1. solid Y(C5Me5)2(C6H8N) (C6H8N has SMILES Cc1ccc(C)[n-]1), molecular crystal, space group P21/c, 4 formula units per primitive cell: rev-vdW-DF2 average Y–N bond length 2.293 Å, average Y–C bond length 2.660 Å, closest approach of carbon and hydrogen atoms in different molecules 2.52 Å, nearest H–H distance between neighbouring molecules 2.15 Å, nearest C–C distance between neighbouring molecules 3.42 Å